Sm3AlO6(21-34) surface (R-3), atoms: as cut by r²SCAN+rVV10 (remark: 4f levels left out) -> VBM depth below vacuum (semi-local functional) 5.06 eV, depth of the conduction band minimum below the vacuum level in semilocal DFT 0.40 eV
CsLaMgTe3(010) surface (Cmcm) by r²SCAN+rVV10 -> VBM depth below vacuum (semi-local functional) 3.60 eV, depth of the conduction band minimum below the vacuum level in semilocal DFT 1.41 eV
TiSnF8(010) surface (Cmmm) by r²SCAN+rVV10 -> VBM depth below vacuum (semi-local functional) 11.08 eV, depth of the conduction band minimum below the vacuum level in semilocal DFT 6.90 eV
LuAlTeS2(0001) surface (P-3m1) by r²SCAN+rVV10 (remark: about 2.3 eV more on a face of like energy) -> VBM depth below vacuum (semi-local functional) 5.16 eV, depth of the conduction band minimum below the vacuum level in semilocal DFT 3.06 eV
V3F14(100) surface (P2_1/c) by r²SCAN+rVV10 -> VBM depth below vacuum (semi-local functional) 7.57 eV, depth of the conduction band minimum below the vacuum level in semilocal DFT 6.90 eV
Li2PbTeO6(010) surface (Pnn2) by r²SCAN+rVV10 -> VBM depth below vacuum (semi-local functional) 8.22 eV, depth of the conduction band minimum below the vacuum level in semilocal DFT 6.52 eV
Mn3PdO8·4H2O (P-1), (001) surface by r²SCAN+rVV10 -> VBM depth below vacuum (semi-local functional) 7.88 eV, depth of the conduction band minimum below the vacuum level in semilocal DFT 6.30 eV
wurtzite AlAs(10-10) surface (P6_3mc), against: CdTe by r²SCAN+rVV10 -> VBM depth below vacuum (semi-local functional) 5.57 eV, depth of the conduction band minimum below the vacuum level in semilocal DFT 3.48 eV [experiment: AlAs (F-43m): ionisation energy 6 eV, electron affinity 3.5 eV (300 K)]
KLiO(001) surface (P4/nmm) by DFT-r2SCAN -> VBM depth below vacuum (semi-local functional) 1.45 eV, depth of the conduction band minimum below the vacuum level in semilocal DFT -2.22 eV
CsLa2PaO6(0001) surface (P-3m1) by DFT-r2SCAN -> VBM depth below vacuum (semi-local functional) 2.38 eV, depth of the conduction band minimum below the vacuum level in semilocal DFT -1.20 eV
B6PoO12 (R-3), (0001) surface by r²SCAN+rVV10 -> VBM depth below vacuum (semi-local functional) 8.40 eV, depth of the conduction band minimum below the vacuum level in semilocal DFT 5.93 eV
zircon-type NbBO4(101) surface by r²SCAN+rVV10 -> VBM depth below vacuum (semi-local functional) 7.33 eV, depth of the conduction band minimum below the vacuum level in semilocal DFT 4.17 eV
Li4Ba6Mg2NF17(010) surface (Cmmm) by DFT-r2SCAN -> VBM depth below vacuum (semi-local functional) 3.04 eV, depth of the conduction band minimum below the vacuum level in semilocal DFT 0.90 eV
Cs3KW2S8(010) surface (Pbcn), against: water by r²SCAN+rVV10 -> VBM depth below vacuum (semi-local functional) 5.07 eV, depth of the conduction band minimum below the vacuum level in semilocal DFT 2.75 eV
Ti(SO4)(SeO3) (P-3), (0001) surface by r²SCAN+rVV10 -> VBM depth below vacuum (semi-local functional) 5.99 eV, depth of the conduction band minimum below the vacuum level in semilocal DFT 3.17 eV
Ag2Nb2WO8F2(100) surface (Pc) by DFT-r2SCAN -> VBM depth below vacuum (semi-local functional) 8.44 eV, depth of the conduction band minimum below the vacuum level in semilocal DFT 6.63 eV